| formula | system | theory | remark | result |
|---|---|---|---|---|
| amorphous In-Ga-Zn-O (In:Ga:Zn = 2:1:3) | O atom (bonded to 2 In and 1 Ga; to 2 In, 1 Ga and 1 Zn without the defect; 3.03 Å from the defect) at interstitial H (charge -1; as H on metal; nearest metals Zn at 1.6 Å, Zn at 1.7 Å, Ga at 2.5 Å, Zn at 2.5 Å and Ga at 3.0 Å) | HSE06 on r²SCAN geometries | such values missed their lab check; a learned potential made the glass; usually not the lowest form at this charge; the sign means little, as η is near 1 | electric quadrupole coupling constant C_Q of the O-17 nucleus 4.37 MHz |
| amorphous InGaO_x (In/Ga = 1/5) | O atom (bonded to 3 Ga; 2.64 Å from the defect) at an O vacancy with two H 3.9 and 4.1 Å away (charge 0; as two H on metals; the missing O was bonded to 3 Ga; the metals nearest to the vacant site are Ga at 2.1 Å, Ga at 2.1 Å, Ga at 2.8 Å, Ga at 2.9 Å and Ga at 2.9 Å) | LAK on r²SCAN geometries | such values missed their lab check; a learned potential made the glass; includes a lasting rearrangement of the glass | electric quadrupole coupling constant C_Q of the O-17 nucleus 4.28 MHz |
| amorphous In-Ga-Zn oxide (In:Ga:Zn = 2:3:1) | O atom (bonded to 1 In, 1 Ga and 1 Zn at 1.83 to 2.18 Å), defect-free, quenched sample 6 | r²SCAN with semicore states | such values missed their lab check; a learned potential made the glass | electric quadrupole coupling constant C_Q of the O-17 nucleus 5.97 MHz |
| amorphous InZnO_x (In/Zn = 5/1) | O atom (bonded to 3 In and 1 Zn; 3.76 Å from the defect) at an O vacancy holding two H (charge 0; as two H on metals; the missing O was bonded to 3 In; nearest metals In at 1.8 Å, In at 2.3 Å, In at 2.4 Å, In at 3.1 Å and In at 3.3 Å) | HSE06 on r²SCAN geometries | such values missed their lab check; a learned potential made the glass | electric quadrupole coupling constant C_Q of the O-17 nucleus -4.22 MHz |
| amorphous In-Ga-Zn-O (In:Ga:Zn = 3:1:2) | O atom (bonded to 4 In; 3.86 Å from the defect) at an O vacancy holding two H (charge 0; as two H on metals; the missing O was bonded to 1 In and 2 Zn; nearest metals Zn at 2.0 Å, In at 2.0 Å, Zn at 2.3 Å, In at 3.2 Å and Ga at 3.5 Å) | LAK on r²SCAN geometries | such values missed their lab check; a learned potential made the glass | electric quadrupole coupling constant C_Q of the O-17 nucleus 2.54 MHz |
| amorphous InGaO_x (In/Ga = 3/1) | O atom (bonded to 3 In and 1 Ga; 2.88 Å from the defect) at interstitial H (charge +1; as a hydroxyl; nearest metals Ga at 2.4 Å, In at 2.6 Å, In at 2.7 Å, In at 2.8 Å and In at 3.1 Å) | r2SCAN | such values missed their lab check; a learned potential made the glass; the sign means little, as η is near 1 | electric quadrupole coupling constant C_Q of the O-17 nucleus -2.52 MHz; electric-field-gradient (EFG) asymmetry η 0.90 |
| amorphous InGaO_x (In/Ga = 2/1) | O atom (bonded to 2 In and 2 Ga at 1.94 to 2.38 Å), quenched structure 6, no defects | LAK on r²SCAN geometries | such values missed their lab check; a learned potential made the glass | electric quadrupole coupling constant C_Q of the O-17 nucleus 3.32 MHz |
| amorphous In-Zn oxide (In:Zn = 1:5) | O atom (bonded to 4 Zn; 3.19 Å from the defect) at interstitial H (charge -1; as a hydroxyl; nearest metals Zn at 2.4 Å, Zn at 2.4 Å, Zn at 2.6 Å, Zn at 2.8 Å and In at 2.9 Å) | LAK on r²SCAN geometries | such values missed their lab check; a learned potential made the glass; it may ionize in a larger cell; metals trap two of the electrons, and in HSE06 such forms are almost never as stable as charge +1 | electric quadrupole coupling constant C_Q of the O-17 nucleus -1.70 MHz |